Within SevenNet-0 (machine-learned potential), ordered Zr₀.₂Ti₀.₈N (space group #166) is found to have an E_form of -1.74 eV per atom. Within LAK, Al₂InScO₆ (space group #146) (remark: doubtful: it includes the strain energy of another functional's geometry) is found to have an E_form of -3.07 eV per atom. Li3SbO4 (space group I4/mmm) was studied in DFT-LDA (remark: doubtful: it includes the strain energy of another functional's geometry), where its E_form equals -2.05 eV per atom. Pb₆S₅Se (space group #12) was studied in DFT (PBE), where its E_form equals -0.55 eV per atom. Within DFT (PBEsol), orthorhombic antiperovskite Ca₃NP is found to have an E_form of -1.14 eV per atom. WTaC (space group #156) was studied in AM05 (remark: doubtful: it includes the strain energy of another functional's geometry), where its E_form equals -0.37 eV per atom. Within DFT (PBEsol), ordered In₀.₆Ga₀.₄Sb (space group #5) is found to have an E_form of -0.09 eV per atom. A sheet of GeSb₂Se₂Te₂ (space group #160) (layer count 1) was studied in r2SCAN+rVV10, where its E_form equals -0.12 eV per atom. Cu3AgBr4 (space group P-43m) was studied in PET-MAD-S 1.6 (machine-learned potential), where its E_form equals -0.44 eV per atom. Within DFT (PBE), beta-Ga₂O₃ (space group #12) is found to have an E_form of -1.82 eV per atom. When it is measured, the formation enthalpy is -1089.1 kJ/mol (monoclinic, 298 K). Pt₃Sc₂Si₂ (space group #55) was studied in DFT-LDA (remark: doubtful: it includes the strain energy of another functional's geometry), where its E_form equals -1.22 eV per atom. Within DFT (PBEsol), φ-AgIn2 (space group I4/mcm) is found to have an E_form of -0.06 eV per atom. Within PET-OMat-S (machine-learned potential), Co₃Mn (space group #47) is found to have an E_form of 0.05 eV per atom. SnPbZrTiO6 (space group Pmm2) was studied in DFT (PBE), where its E_form equals -2.40 eV per atom. HfZrAs4 (space group Pmn21) was studied in PET-OMat-S (machine-learned potential), where its E_form equals -0.78 eV per atom. Within PBE+D3(BJ), ordered Hf₀.₇₅Zr₀.₂₅Se₁.₇₅Te₀.₂₅ (space group #8) is found to have an E_form of -1.27 eV per atom. Within DFT (PBE), Bi₂SnSe₂S (space group #44) is found to have an E_form of -0.22 eV per atom. K₂Se₃ (space group #36) was studied in DFT-LDA, where its E_form equals -0.83 eV per atom. Within r2SCAN+D3(BJ), AlIn2Ga3N6 (space group C2/m) is found to have an E_form of -0.28 eV per atom. PtSnS₃Se (space group #6) was studied in PBE+D3(BJ), where its E_form equals -0.48 eV per atom. Within PET-MAD-S 1.6 (machine-learned potential), ordered Sn₀.₄Si₀.₁Ge₀.₅ (space group #160) is found to have an E_form of 0.10 eV per atom. Al₂CuCo (space group #123) was studied in r2SCAN meta-GGA (remark: doubtful: it includes the strain energy of another functional's geometry), where its E_form equals -0.41 eV per atom. Al₂Ga₃BP₆ (space group #8) was studied in DFT (PBE), where its E_form equals -0.41 eV per atom. Within r2SCAN meta-GGA, AuSn2Sb2 (space group C2/c) (remark: doubtful: it includes the strain energy of another functional's geometry) is found to have an E_form of 0.07 eV per atom.